Computed values

Crystal; Symmetry; Case; Theory; Remark; Result
LiSc; P4/mmm, tetragonal; (110) surface, 12.5 Å film; AM05; -; work function 2.40 eV
TiSnS4; Imma; (110) surface, 12.5 Å film; DFT-HSE06; -; calculated band gap 1.26 eV
La8SnPb5; I-4, tetragonal; -; MACE-MPA-0 (machine-learned potential); -; "transverse speed of sound in a polycrystal 1.680 km/s; elastic Debye temperature 170.4 K"
Si2CGe; R3m, rhombohedral; (11-20) surface, 5.0 Å film; DFT-PBEsol; doubtful: the cells may differ in a second way, such as a distortion that only some of them made, so their differences needn't come from the stated change; surface energy 0.83 J/m²
cinnabar-type cadmium(II) telluride; -; As_{Te} center, 1 in 12; DFT-PBE; -; calculated gap between filled and empty levels 0.000 eV
ilmenite-type magnesium metastannate; -; (0001) surface, 9.4 Å film; SevenNet-l3i5 (machine-learned potential); -; surface energy 0.85 J/m²
L10 NiCu; P4/mmm; (110) surface, 14.0 Å film; DFT (LDA); -; density of states within about 0.2 eV of the Fermi level 1.599 states/eV per atom
Ga4SeS3; P3m1; neutral S vacancy (site 1 of 3), under -0.8% of biaxial strain in the (0001) plane, 32-atom cell, from the pure elements; MACE-MPA-0 (machine-learned potential); doubtful: it includes the strain energy of another functional's geometry; formation energy 2.61 eV
TlGaSeTe; R3m, rhombohedral; -; r2SCAN+D3(BJ); -; "lattice constant a 4.095 Å; lattice constant c 24.99 Å; density 6.596 g/cm³; mean distance to the nearest neighbour 2.659 Å; mean spacing of the layers 8.332 Å"
CdAgPO4; Cmcm; -; DFT-r2SCAN; doubtful: it includes the strain energy of another functional's geometry; formation energy -1.76 eV per atom
Pb3SO6; P21/m, monoclinic; ultrathin sheet, 1 layer; rev-vdW-DF2; -; cleavage energy 0.62 J/m²
GaTa4Se8; F-43m; neutral Se vacancy (4-fold site), 26-atom cell, from the pure elements; DFT-PBE; doubtful: it includes the strain energy of another functional's geometry; formation energy 2.55 eV